DFT results

According to r2SCAN + a Boltzmann size-effect model, CsCl-type MgAu ((110) top surface, current along [001], single crystal with fully diffuse surfaces) (remark: not checked against measurements; its bulk resistivity comes from a calculation that missed its lab check) has a ρ_film (5 nm, 295 K) of 11.1 uOhm cm, a ρ_film (10 nm, 295 K) of 8.81 uOhm cm and a ρ_film (20 nm, 295 K) of 7.40 uOhm cm. At the r2SCAN + SOC + a Boltzmann size-effect model level, PdBi [P63/mmc] (averaged over orientations, single crystal with fully diffuse surfaces) (remark: not checked against measurements; its bulk resistivity comes from a calculation that missed its lab check) shows a ρ_film (5 nm, 295 K) of 26.8 uOhm cm, a ρ_film (10 nm, 295 K) of 20.7 uOhm cm, a ρ_film (20 nm, 295 K) of 17.5 uOhm cm and a ρ_film (50 nm, 295 K) of 15.6 uOhm cm. According to RPBE + a Boltzmann size-effect model, ScNi2In [Fm-3m] (averaged over orientations, single crystal with fully diffuse surfaces) (remark: not checked against measurements; its bulk resistivity comes from a calculation that missed its lab check) has a ρ_film (5 nm, 295 K) of 25.1 uOhm cm, a ρ_film (10 nm, 295 K) of 20.0 uOhm cm, a ρ_film (20 nm, 295 K) of 17.4 uOhm cm and a ρ_film (50 nm, 295 K) of 16.0 uOhm cm. According to r2SCAN + a Boltzmann size-effect model, HfNi2Si2 [I4/mmm] ((001) top surface, current in that plane and perpendicular to [100], single crystal with fully diffuse surfaces) (remark: not checked against measurements; its bulk resistivity comes from a calculation that missed its lab check) has a ρ_film (5 nm, 295 K) of 28.0 uOhm cm, a ρ_film (10 nm, 295 K) of 22.3 uOhm cm and a ρ_film (20 nm, 295 K) of 18.9 uOhm cm. According to r2SCAN + a Boltzmann size-effect model, CaAg [Cmcm] ((111) top surface, current along [1-10], single crystal with fully diffuse surfaces) (remark: not checked against measurements; its bulk resistivity comes from a calculation that missed its lab check) has a ρ_film (5 nm, 295 K) of 32.4 uOhm cm, a ρ_film (10 nm, 295 K) of 23.4 uOhm cm and a ρ_film (20 nm, 295 K) of 18.4 uOhm cm. At the r2SCAN + a Boltzmann size-effect model level, Rh2Si [Pnma] ((100) top surface, current along [010], single crystal with fully diffuse surfaces) (remark: not checked against measurements; its bulk resistivity comes from a calculation that missed its lab check) shows a ρ_film (5 nm, 295 K) of 82.9 uOhm cm, a ρ_film (10 nm, 295 K) of 72.8 uOhm cm and a ρ_film (20 nm, 295 K) of 67.9 uOhm cm. At the r2SCAN + a Boltzmann size-effect model level, PtCd [P4/mmm] (averaged over orientations, single crystal with fully diffuse surfaces) (remark: not checked against measurements; its bulk resistivity comes from a calculation that missed its lab check) shows a ρ_film (5 nm, 295 K) of 13.6 uOhm cm, a ρ_film (10 nm, 295 K) of 9.17 uOhm cm, a ρ_film (20 nm, 295 K) of 6.65 uOhm cm and a ρ_film (50 nm, 295 K) of 4.96 uOhm cm. At the r2SCAN + a Boltzmann size-effect model level, MgAl2 [I4_1/amd] ((111) top surface, current along [1-10], single crystal with fully diffuse surfaces) (remark: not checked against measurements; its bulk resistivity comes from a calculation that missed its lab check) shows a ρ_film (5 nm, 295 K) of 13.2 uOhm cm, a ρ_film (10 nm, 295 K) of 9.43 uOhm cm and a ρ_film (20 nm, 295 K) of 7.36 uOhm cm.